Computed values

With HSEsol, we obtain for B<sub>2</sub>O<sub>3</sub>-II a computed band gap of 10.63 eV. Experimentally, B2O3 (amorphous) has an optical gap of 7.2 eV.
With r2SCAN meta-GGA, we obtain for Al<sub>7</sub>O<sub>9</sub> in P2<sub>1</sub>/m, #11 a volume per atom of 10.5 A^3/atom.
Calculations on Cd<sub>6</sub>HfO<sub>8</sub> in Fm-3m, #225 with r2SCAN meta-GGA yield a rigidity modulus of 48 GPa and a modulus of elasticity in tension of 128 GPa.
Calculations on Hf2ZrSi2Se in Pmmn with r2SCAN meta-GGA yield an enthalpy of formation of -1.05 eV atom⁻¹.
With r2SCAN meta-GGA, we obtain for RhCu<sub>3</sub>H(011) in Imma, #74 (remark: on (011), next to Rh) a r2SCAN activation energy for CH<sub>4</sub> dissociation from the gas phase of 0.47 eV, a dissociation barrier of adsorbed CH<sub>4</sub> (r2SCAN) of 0.61 eV and an E<sub>TS</sub> for CH<sub>4</sub> dissociation in r2SCAN of 0.47 eV.
With r2SCAN meta-GGA, we obtain for LiCu<sub>2</sub>Al in Fm-3m, #225 a ρ of 5.39 g/cc, an energy above the convex hull of competing phases of -12 meV atom⁻¹, an atomisation energy per atom of 3.45 eV atom⁻¹ and a total DOS at the Fermi energy of 0.27 per eV per atom.
With r²SCAN0, we obtain for vaterite LuBO3 in C2/c a computed minimum direct band gap of 8.58 eV, a computed band gap including spin-orbit coupling of 8.49 eV, a ρ of 7.51 g/cc and an energy above the convex hull of competing phases of -52 meV atom⁻¹. As measured, LuBO3 (phase not stated) has a density of 6.9 g/cm³.
With r2SCAN meta-GGA, we obtain for the (100) surface of LaLuO3 in Pnma a semilocal ionization energy of 5.57 eV and a semi-local DFT electron affinity (EA) of 0.92 eV.
Calculations on TaNb<sub>2</sub>Re<sub>3</sub>(12-32) in P-3m1, #164 with r2SCAN meta-GGA yield an E<sub>vac</sub> − E<sub>F</sub> of 4.04 eV.
Calculations on B-Ta<sub>2</sub>O<sub>5</sub> with the study of doping limits (r²SCAN, against HSE06's band edges) yield an E<sub>F</sub> − E<sub>V</sub> at the p-type doping limit of 1.74 eV and an n-type doping limit below the conduction band minimum of -0.47 eV.
Calculations on Co<sub>3</sub>Ni<sub>4</sub>ZnGa<sub>4</sub> in P4/mmm, #123 with r2SCAN meta-GGA yield a rigidity modulus of 58 GPa and a modulus of elasticity in tension of 157 GPa.
With r2SCAN meta-GGA, we obtain for LaGa6 in P4/nbm a ρ of 6.50 g/cc, an energy above the convex hull of competing phases of 15 meV atom⁻¹, an atomisation energy per atom of 3.40 eV atom⁻¹ and a total DOS at the Fermi energy of 0.17 per eV per atom.
With r²SCAN+rVV10, we obtain for NaLa<sub>3</sub>GeS<sub>3</sub> in I4<sub>1</sub>32, #214 an enthalpy of formation of -1.94 eV atom⁻¹.
With r2SCAN meta-GGA, we obtain for K<sub>2</sub>Pt<sub>8</sub>Zn in R-3m, #166 a K<sub>0</sub> of 147 GPa.
Calculations on CoAlO3 in R3c with r2SCAN meta-GGA yield a net magnetic moment μ of 0.00 μB per atom.
Calculations on TiVGa<sub>6</sub>(111) in P4/mmm, #123 with r²SCAN+rVV10 yield an E<sub>vac</sub> − E<sub>F</sub> of 4.37 eV.